At the r2SCAN level, KNO$_{2}$ (Cm, #8) shows a strongest infrared line of 1243 cm-1, a strongest infrared line's intensity of 1043 km/mol, a total infrared intensity of 1265 km/mol and a highest polar longitudinal frequency of 1361 cm-1. According to r2SCAN, La$_{3}$CuGeS$_{7}$ (P6$_{3}$, #173) has a strongest infrared line of 239 cm-1, a strongest infrared line's intensity of 1963 km/mol, a total infrared intensity of 4911 km/mol and a highest polar longitudinal frequency of 429 cm-1. According to r²SCAN and HSE06, Er$_{2}$CuGe$_{4}$O$_{12}$ (P$\bar{1}$, #2) has a strongest infrared line of 761 cm-1, a strongest infrared line's intensity of 2051 km/mol, a total infrared intensity of 11980 km/mol and a highest polar longitudinal frequency of 910 cm-1. According to r2SCAN, Ca$_{2}$AsPO$_{7}$ (Cm, #8) has a strongest infrared line of 1072 cm-1, a strongest infrared line's intensity of 902 km/mol, a total infrared intensity of 7621 km/mol and a highest polar longitudinal frequency of 1139 cm-1. According to r2SCAN, orthorhombic K$_{2}$SO$_{4}$ has a strongest infrared line of 1102 cm-1, a strongest infrared line's intensity of 744 km/mol, a total infrared intensity of 2855 km/mol and a highest polar longitudinal frequency of 1189 cm-1. At the r²SCAN+rVV10 and r²SCAN level, S4I2O15 (P1) shows a strongest infrared line of 754 cm-1, a strongest infrared line's intensity of 1891 km/mol, a total infrared intensity of 16051 km/mol and a highest polar longitudinal frequency of 1448 cm-1. At the PBEsol+U level, CuFeP$_{2}$O$_{7}$ (P1, #1) shows a strongest infrared line of 1009 cm-1, a strongest infrared line's intensity of 2352 km/mol, a total infrared intensity of 11463 km/mol and a highest polar longitudinal frequency of 1186 cm-1. At the r2SCAN level, CaAlPO (Pmc2$_{1}$, #26) shows a strongest infrared line of 417 cm-1, a strongest infrared line's intensity of 898 km/mol, a total infrared intensity of 2855 km/mol and a highest polar longitudinal frequency of 725 cm-1. According to r2SCAN, AgAlGeS$_{4}$ (I$\bar{4}$, #82) has a strongest infrared line of 431 cm-1, a strongest infrared line's intensity of 827 km/mol, a total infrared intensity of 2413 km/mol and a highest polar longitudinal frequency of 471 cm-1. According to r2SCAN, AgTi$_{2}$(PO$_{4}$)$_{3}$ (R$\bar{3}$c, #167) has a strongest infrared line of 984 cm-1, a strongest infrared line's intensity of 9571 km/mol, a total infrared intensity of 29437 km/mol and a highest polar longitudinal frequency of 1242 cm-1. At the r2SCAN level, Cu$_{2}$CdO$_{4}$ (I4$_{1}$/a, #88) shows a strongest infrared line of 663 cm-1, a strongest infrared line's intensity of 793 km/mol, a total infrared intensity of 2294 km/mol and a highest polar longitudinal frequency of 694 cm-1. According to r²SCAN+rVV10 and r²SCAN, ZnInGaTeSe$_{3}$ (P1, #1) has a strongest infrared line of 203 cm-1, a strongest infrared line's intensity of 280 km/mol, a total infrared intensity of 1249 km/mol and a highest polar longitudinal frequency of 256 cm-1. According to r²SCAN and HSE06, CuUO$_{4}$ (P2$_{1}$/c, #14) has a strongest infrared line of 420 cm-1, a strongest infrared line's intensity of 1377 km/mol, a total infrared intensity of 5820 km/mol and a highest polar longitudinal frequency of 852 cm-1. According to r²SCAN+rVV10 and r²SCAN, CuInSiTe$_{4}$ (I$\bar{4}$, #82) has a strongest infrared line of 352 cm-1, a strongest infrared line's intensity of 438 km/mol, a total infrared intensity of 1051 km/mol and a highest polar longitudinal frequency of 360 cm-1. According to r2SCAN, Na$_{4}$GeO$_{4}$ (P$\bar{1}$, #2) has a strongest infrared line of 672 cm-1, a strongest infrared line's intensity of 461 km/mol, a total infrared intensity of 2968 km/mol and a highest polar longitudinal frequency of 788 cm-1. According to r²SCAN+rVV10 and r²SCAN, Ba$_{2}$InSbTe$_{5}$ (Pnma, #62) has a strongest infrared line of 39 cm-1, a strongest infrared line's intensity of 539 km/mol, a total infrared intensity of 2038 km/mol and a highest polar longitudinal frequency of 188 cm-1.